First-principles data

compound & symmetry & case & method & remark & result \\
\hline
saddle point for the gas-phase Si(OCH3)4 + PH3 → CH3OSi(OCH3)(PH2)OCH3 + CH3OH protonolysis reaction & - & singlet reaction channel & ωB97X-D3(BJ) & - & r(H–O) for the bond being formed 1.05 Å; Mayer bond index for the forming H-O bond 0.65 \\
a-ZrO2 on a-Al2O3 & - & O vacancy (charge +2; 4.1 Å into the amorphous ZrO2 from the interface; nearest its centre are O at 1.6 Å, O at 1.7 Å and Zr at 2.2 Å) in a stack & PBEsol on HSE06 geometries & atoms' shifts narrowly missed their lab check; one small model of the interface; includes a wider rearrangement of the stack & initial-state ΔBE(Zr 3d) due to the defect (single atom, higher ΔBE of 2 site types 3.6 Å from defect center) 0.67 eV; initial-state O 1s core-level shift (CLS) in binding energy due to the defect for a single atom at 3.6 Å from its centre (lower in value of 2 inequivalent sites there) 0.22 eV; initial-state ΔBE(O 1s) due to the defect (single atom, higher ΔBE of 2 site types 3.6 Å from defect center) 0.30 eV; initial-state ΔBE(O 1s) due to the defect (avg. of 2 atoms, 3.7 Å from defect center) 0.21 eV \\
NZr & Fm-3m, #225 & vacancy-mediated migration of Sb, substitutional on the N site, paired with V_N & RPBE on r²SCAN geometries & not checked against measurements; activation energies built on it missed their lab check & migration barrier in all three dimensions 2.84 eV; E_saddle,max (solute hops) − E_min (solute–vacancy pair) 2.57 eV \\
bare Rh(111) & - & ordered monolayer of the phosphonic acid C6H2F5O3P (R-PO(OH)2 → RPO3H* + ½ H2, R = pentafluorophenyl), 3.22 molecules per nm², 2 per cell & BEEF-vdW on rev-vdW-DF2 geometries & this kind of calculation missed its lab check; such changes were mostly too negative & Φ_coated − Φ_uncoated -0.22 eV \\
Ni_2 adsorbed on the (2×1) O/Mo(110) surface with 0.50 ML O in triply coordinated sites & - & lowest-energy structure found, surface reactions included & RPBE & the same calculation in r2SCAN+rVV10 missed its lab check; it reacts with the surface, and a lower structure may well be missing & binding energy per atom relative to isolated adatoms (positive = bound) 0.12 eV; excess energy per atom relative to the bulk metal 0.86 eV; binding energy per atom relative to free atoms (positive = bound) 3.28 eV \\
gaseous Ta(NEtMe) & - & name: (ethylmethylamido)tantalum & binary-encounter-Bethe (BEB) theory on G0W0 levels//ωB97X-D3(BJ) & not checked against measurements & total ionization cross section at an incident electron energy of 50 eV 18.9 Å²; total ionization cross section at an incident electron energy of 70 eV 19.2 Å²; total ionization cross section at an incident electron energy of 100 eV 18.1 Å²; total ionization cross section at an incident electron energy of 200 eV 13.8 Å²; total ionization cross section at an incident electron energy of 500 eV 7.94 Å²; total ionization cross section at an incident electron energy of 1000 eV 4.77 Å² \\
perovskite BaZrO3:Mg (1 Mg_Ba per 8 f.u.) & - & stress-free, space group Amm2, pseudocubic axes a ≤ b ≤ c & LDA & the same calculation in r2SCAN+rVV10 missed its lab check; the cell is polar, so this may be a frozen ferroelectric's response & polar soft-mode frequency ωSM along a 216 1/cm; polar soft-mode frequency ωSM along b 225 1/cm; soft phonon frequency for polarization along c 225 1/cm; proportion of the ionic dielectric response along a arising from the soft phonon 0.45; b-axis soft-mode contribution normalized to the b-axis ionic dielectric constant 0.20; c-axis soft-mode contribution normalized to the c-axis ionic dielectric constant 0.20 \\
antipolar orthorhombic (Pbca) Hf0.5Zr0.5O2 with Mg on 3.12% of the cation sites and compensating vacancies on 1.56% of the O sites & - & clamped to the polar phase's (001) plane at +1% biaxial strain, in its own lowest orientation, one quasi-random Zr16Hf15MgO63 cell & PBEsol & not checked against measurements & calculated band gap (counting any defect levels) 3.83 eV \\